DFT results

Crystal, System, Theory, Remark, VBM depth below vacuum [eV]
GeSb2Se4, sheet, rSCAN, doubtful, 5.9